Calculated properties

We ran DFT (r2SCAN) on LuMoO₄ (P1̄, No. 2) and found that its ρ is 7.42 g/cm³, its decomposition energy (negative if stable) is 69 meV atom⁻¹ and its cohesion energy is 6.38 eV atom⁻¹.
We ran DFT-PBEsol on Th₂Al₂C₃ (Pnnm, No. 58) and found that its ρ is 8.54 g/cm³, its decomposition energy (negative if stable) is -47 meV atom⁻¹ and its total DOS at the Fermi energy is 0.14 per eV per atom.
When stannite-type AZTS is calculated with r2SCAN+rVV10, the ρ is 4.86 g/cm³, the decomposition energy (negative if stable) is 27 meV atom⁻¹ and the cohesion energy is 3.42 eV atom⁻¹. Experimentally, Ag2ZnSnS4 (pirquitasite, I-4) has a density of 4.822 g/cm³ (calculated from X-ray cell, X-ray diffraction).
We ran DFT (r2SCAN) on ordered Mg₀.₅Cd₀.₅Se (Pna2₁, No. 33) and found that its ρ is 4.44 g/cm³, its decomposition energy (negative if stable) is 2 meV atom⁻¹ and its cohesion energy is 3.08 eV atom⁻¹.
When Sc5Si6 (Cmmm) is calculated with DFT (r2SCAN), the ρ is 3.34 g/cm³, the decomposition energy (negative if stable) is 29 meV atom⁻¹, the cohesion energy is 5.13 eV atom⁻¹ and the total DOS at the Fermi energy is 0.37 per eV per atom.
When PdTeI (P4₂/mmc, No. 131) is calculated with r2SCAN+rVV10, the ρ is 6.79 g/cm³, the decomposition energy (negative if stable) is -36 meV atom⁻¹, the cohesion energy is 3.12 eV atom⁻¹ and the total DOS at the Fermi energy is 0.31 per eV per atom.
When Sc₈O₃N₂ (C2/m, No. 12) (non-spin-polarized) is calculated with DFT (r2SCAN), the ρ is 3.93 g/cm³, the cohesion energy is 5.91 eV atom⁻¹ and the total DOS at the Fermi energy is 0.628 per eV per atom.
When Li₂HgPb (F4̄3m, No. 216) is calculated with r2SCAN+rVV10, the ρ is 8.56 g/cm³, the cohesion energy is 2.06 eV atom⁻¹ and the total DOS at the Fermi energy is 0.113 per eV per atom.